La2IrIn8 in P4/mmm was studied in r2SCAN meta-GGA, where its highest phonon frequency ω_max equals 177 cm^-1, its DOS-weighted average phonon frequency ωav equals 102 cm^-1, its first-moment Debye temperature equals 195 K, its largest gap in the vibrational density of states (VDOS) equals 0 cm^-1, its ZPE equals 18.9 meV atom⁻¹ and its specific heat at constant volume at 298 K equals 0.193 J/g·K.